DFT results

Task: estimate the HSE06 hybrid DFT result for LiCaMgSiN3 (space group C2/m).
Answer: calculated min. direct gap 4.65 eV

Task: estimate the r2SCAN meta-GGA result for La5Sn2O12 (space group C2/m).
Answer: atomic volume 15.9 Å3/atom